Crystal, Space group, Case, Method, Remark, Result
tetragonal (P42/nmc) Hf0.5Zr0.5O2 with Ba on 6.25% of the cation sites and compensating vacancies on 3.12% of the O sites, -, "clamped to the polar phase's (001) plane at +2% biaxial strain, in its own lowest orientation, one quasi-random Hf15Zr15Ba2O62 cell", DFT (r2SCAN), "not checked against measurements; the tetragonal cell is distorted, and is tetragonal only on average", mean optical dielectric constant 4.74
"H-covered Si(001)-2×1, strained by −1.5% in its plane", -, "reaction PH3(g) + H* → PH2* + H2(g) (exchange with a surface group; the two bonds swap partners) at a surface Si atom, 2.29 nm² cell", r2SCAN+rVV10, not checked against measurements, "adsorption energy prior to reaction, negative for binding -0.18 eV; energy of the separated products relative to the separated reactants -0.27 eV; reaction energy to the adsorbed product state, referenced to the separated reactants, before desorption -0.30 eV; desorption energy of the gas-phase product 0.03 eV"
cubic Y2O3, Ia-3, "Hf on Y's site next to N on O's site, charge +1, C1 symmetry, local vibrational mode: the only one, mainly a stretch of Hf-N", DFT (r2SCAN), may lie within the host's longitudinal optical band, displacement angle θ relative to ⟨111⟩ (defect N) 19 °
gaseous Mo(SiCl3)Cl3, -, -, ωB97M-V//ωB97X-D3(BJ), -, spin multiplicity M of the ground electronic state 3
Ir2Si-terminated MnP-type IrSi(101) / 2.4 O atoms per nm² / Ir2Si-terminated MnP-type IrSi(101) junction, -, "listed from the bottom up, close-packed rows parallel, the two leads aligned", DFT (PBEsol), the same calculation in r2SCAN missed its lab check; an idealized interface; the parted faces rebuild, work of separation for the easiest cleavage plane 3.48 J m-2
dissociation of adsorbed CH3CH(CH3)O into adsorbed CH3C(CH3)O and H on Mo(110), -, -, harmonic transition-state theory on rev-vdW-DF2, this method missed its lab check on barriers, lg(k_fwd/s⁻¹) at 200 °C 5.9; lg(k_fwd/s⁻¹) at 300 °C 7.1; lg(k_fwd/s⁻¹) at 400 °C 8.0; base-10 logarithm of the per-site reverse rate constant in s⁻¹ at 300 °C and unit coverages 6.1
AlSb, "F-43m, #216", "Zn on the Al site, charge -1", PBEsol (partly with r2SCAN force constants) + T-matrix, not checked against measurements; the defect's scattering is probably a little low; a weak resonance can come from the cell's size, resonant frequency of phonon–defect scattering 1.4 THz
"4-atom Ti cluster on bare TiN(111), ending in Ti", -, unreacted with the surface, DFT (PBEsol), the same calculation in r2SCAN+rVV10 missed its lab check; includes a change of the slab's own moment; the slab's magnetism may be an artefact, energy of the heaped or upright form less the flat-lying form 1.79 eV
Cu2O(100) with 5.6 bridging OH/nm² (model of native copper oxide), -, "reaction OH* + EtOH → OEt* + H2O (EtOH = ethanol), 1.43 nm² cell, gas at 10 Pa", transition-state theory on r2SCAN+rVV10, this method missed its lab check on sticking probabilities; a lower path may exist, "log10(net TOF / s⁻¹) at 150 °C, without competing reactions -0.2; log10(net TOF / s⁻¹) at 250 °C, without competing reactions -0.2; log10(net TOF / s⁻¹) at 350 °C, without competing reactions -0.2; log10(net TOF / s⁻¹) at 450 °C, without competing reactions -0.1"
LiNbO3, "R3c, #161", "LiNbO3-type structure, in compression along [2-1-10], other stresses relaxed", DFT (PBEsol), -, σ_true (compression positive) at compressive strain ε = 12% 18.8 GPa; σ_true (compression positive) at compressive strain ε = 14% 19.9 GPa; σ_true (compression positive) at compressive strain ε = 16% 19.3 GPa
wurtzite Ga0.75Sc0.25N with B on 12.5% of the cation sites, -, "stress-free, one quasi-random Ga30Sc12B6N48 cell", DFT (PBEsol), not checked against measurements, kt² 12.3 %
ferroelectric orthorhombic ZrO2, -, Pd on the Zr site, DD-RSH-CAM, -, "nearest-neighbour distance d_NN of Pd (neighbour: O), charge +2 1.91 angstrom; off-center displacement of Pd (charge state +2) 0.54 angstrom; nearest-neighbour distance d_NN of Pd (neighbour: O), charge +1 1.93 angstrom; off-center displacement of Pd (charge state +1) 0.41 angstrom; nearest-neighbour distance d_NN of Pd (neighbour: O), charge 0 1.95 angstrom; off-center displacement of Pd (charge state 0) 0.35 angstrom"
clean W(110), -, "reaction Hthd → thd* + H* (by O-H scission; Hthd = 2,2,6,6-tetramethyl-3,5-heptanedione (enol)), 1.48 nm² cell", optB88-vdW//r2SCAN+rVV10, r2SCAN+rVV10 missed its lab check on barriers, ΔE‡ (from the adsorbed state) 0.93 eV; saddle-point energy relative to the isolated reactants -1.71 eV
a-InGaZnO (In:Ga:Zn = 10:1:1), -, "O atom (bonded to 2 In and 1 Zn; 3.22 Å from the defect) at an O vacancy holding one H (charge +1; as H on metal; the missing O was bonded to 3 In; nearest metals In at 1.8 Å, In at 2.2 Å, In at 2.3 Å, In at 3.2 Å and In at 3.6 Å)", DFT (r2SCAN), "not checked against measurements; a learned potential made the glass; without the cell's charged background, about 0.2 eV higher per unit of positive charge; with the core hole its sign may differ", "O 1s binding energy shift in the initial-state approximation, relative to the O mean in the pristine film -0.53 eV; O 1s binding energy shift in the initial-state approximation, relative to the same atom without the defect -0.03 eV"
3C-SiC, -, "Ba on the C site, in the growth that favours it most, with chemical potentials relative to the elements of -0.74 eV for Ba and -0.28 eV for C", r2SCAN with HSE06 band edges, not converged with the cell's size; not checked against measurements, charge-state +2 formation energy (E_F at the VB maximum) 9.05 eV; charge-state +1 formation energy (E_F at the VB maximum) 10.76 eV; formation energy for E_F in the middle of the band gap 11.28 eV
gas-phase dissociation AlMe3(thf)⁺ → AlMe3⁺ + THF, -, thf: tetrahydrofuran, ωB97M-V//ωB97X-D3(BJ), not checked against measurements, ΔE_diss(0 K) 2.20 eV